Simulation summary

ZrPdCuGa (space group F-43m) by r2SCAN -> electrons per atom (filled shells, Zr 4d) 3.1, band centre from the Fermi level (filled shells, Zr 4d) -2.60 eV, electrons per atom (filled shells, Pd 4d) 9.2, band centre from the Fermi level (filled shells, Pd 4d) -3.76 eV, electrons per atom (filled shells, Cu 3d) 9.7, band centre from the Fermi level (filled shells, Cu 3d) -3.27 eV
BaAgZn3 (space group Fmm2) by r2SCAN -> electrons per atom (filled shells, Ba 5p) 6.0, band centre from the Fermi level (filled shells, Ba 5p) -13.78 eV, electrons per atom (filled shells, Ag 4d) 9.9, band centre from the Fermi level (filled shells, Ag 4d) -5.09 eV, electrons per atom (filled shells, Zn 3d) 10, band centre from the Fermi level (filled shells, Zn 3d) -7.46 eV
Rb₂PbSnBi₂ intermetallic (space group P3m1) by r2SCAN+rVV10 -> electrons per atom (filled shells, Bi 6p) 3.6, band centre from the valence band top (filled shells, Bi 6p) -2.16 eV
Y₂NbB₆ (yttrium niobium boride) (space group P6/mmm) by r2SCAN -> electrons per atom (filled shells, Y 4d) 2.1, band centre from the Fermi level (filled shells, Y 4d) -3.37 eV, electrons per atom (filled shells, Nb 4d) 3.9, band centre from the Fermi level (filled shells, Nb 4d) -2.73 eV, electrons per atom (filled shells, B 2p) 2.4, band centre from the Fermi level (filled shells, B 2p) -3.81 eV
Sc₈Ru₂Zn intermetallic (space group Imm2) by r2SCAN -> electrons per atom (filled shells, Sc 3d) 1.9, band centre from the Fermi level (filled shells, Sc 3d) -1.42 eV, electrons per atom (filled shells, Ru 4d) 7.6, band centre from the Fermi level (filled shells, Ru 4d) -2.16 eV, electrons per atom (filled shells, Zn 3d) 9.9, band centre from the Fermi level (filled shells, Zn 3d) -7.23 eV
TiNi₉Al₂ intermetallic (space group P4/mmm) by r2SCAN -> electrons per atom (filled shells, Ti 3d) 3.0, band centre from the Fermi level (filled shells, Ti 3d) -2.74 eV, electrons per atom (filled shells, Ni 3d) 8.9, band centre from the Fermi level (filled shells, Ni 3d) -2.09 eV, electrons per atom (filled shells, Al 3p) 2.4, band centre from the Fermi level (filled shells, Al 3p) -4.35 eV
MnPd3Zn (space group Cmcm) by r2SCAN -> electrons per atom (filled shells, Mn 3d) 5.5, band centre from the Fermi level (filled shells, Mn 3d) -3.20 eV, electrons per atom (filled shells, Pd 4d) 9.5, band centre from the Fermi level (filled shells, Pd 4d) -2.96 eV, electrons per atom (filled shells, Zn 3d) 10, band centre from the Fermi level (filled shells, Zn 3d) -7.27 eV
Pd₃Zn₃Al₂ intermetallic (space group P-62m) by r2SCAN -> electrons per atom (filled shells, Pd 4d) 9.4, band centre from the Fermi level (filled shells, Pd 4d) -3.91 eV, electrons per atom (filled shells, Zn 3d) 10, band centre from the Fermi level (filled shells, Zn 3d) -7.76 eV, electrons per atom (filled shells, Al 3p) 2.6, band centre from the Fermi level (filled shells, Al 3p) -4.04 eV
Ag₃AmS₃ (silver americium sulfide) (space group R-3) by r2SCAN -> electrons per atom (filled shells, Ag 4d) 9.8, band centre from the Fermi level (filled shells, Ag 4d) -3.96 eV, electrons per atom (filled shells, Am 6d) 2.0, electrons per atom (filled shells, Am 5f) 6.5, band centre from the Fermi level (filled shells, Am 5f) -0.70 eV, electrons per atom (filled shells, S 3p) 4.7
La2Pt4Sb3As (space group P-4m2) by r2SCAN -> electrons per atom (filled shells, Sb 5s) 1.6, band centre from the Fermi level (filled shells, Sb 5s) -10.33 eV, electrons per atom (filled shells, Sb 5p) 3.4, band centre from the Fermi level (filled shells, Sb 5p) -4.20 eV, electrons per atom (filled shells, As 4s) 1.7, band centre from the Fermi level (filled shells, As 4s) -11.41 eV
CaRh₂Al₃ intermetallic (space group Cmcm) by r2SCAN -> electrons per atom (filled shells, Rh 4d) 8.6, band centre from the Fermi level (filled shells, Rh 4d) -2.88 eV, electrons per atom (filled shells, Al 3p) 2.2, band centre from the Fermi level (filled shells, Al 3p) -3.17 eV
Ba4InReO8 (space group Cmmm) by r2SCAN -> electrons per atom (filled shells, Ba 5p) 5.9, band centre from the valence band top (filled shells, Ba 5p) -12.83 eV, electrons per atom (filled shells, In 5s) 0.5, band centre from the valence band top (filled shells, In 5s) -7.04 eV, electrons per atom (filled shells, In 5p) 0.7, band centre from the valence band top (filled shells, In 5p) -5.07 eV